DFT results

1. KCr₃Se₃ (space group P6₃/m, no. 176), temp. 300 K: r²SCAN lattice thermal conductivity within one 100 nm grain (a) 0.37 W/(m K), lattice thermal conductivity within one 100 nm grain (b) 0.37 W/(m K), lattice thermal conductivity within one 100 nm grain (c) 4.5 W/(m K)
2. K₂PdP₂ (space group Cmcm, no. 63): r2SCAN+SOC (remark: The undoped crystal's own electrons and holes change the coefficient by 10 μV/K or more up to 10¹⁸ per cm³ at 900 K, and the second set's often at heavier doping and lower temperature too. Those values hang on the gap, and on giving electrons and holes the same relaxation time. r2SCAN usually makes a gap too narrow. HSE06 gives these bands a gap of 1.77 eV) undoped Seebeck coefficient (a, 600 K) -1089 μV/K, undoped Seebeck coefficient (a, 900 K) -751 μV/K, undoped Seebeck coefficient (b, 600 K) -706 μV/K, undoped Seebeck coefficient (b, 900 K) -548 μV/K, undoped Seebeck coefficient (c, 600 K) 940 μV/K, undoped Seebeck coefficient (c, 900 K) 653 μV/K
3. LiMnAsO₄ (space group Pnma, no. 62): r2SCAN+U highest phonon frequency 895 cm-1, highest longitudinal phonon frequency at gamma 895 cm-1, mean phonon frequency 370 cm-1, Debye temperature of the mean phonon frequency 710 K, widest phonon gap 233 cm-1, zero point energy 68.8 meV/atom
4. Tl₂TiF₆ (space group P3̄m1, no. 164): r²SCAN formation energy -3.00 eV/atom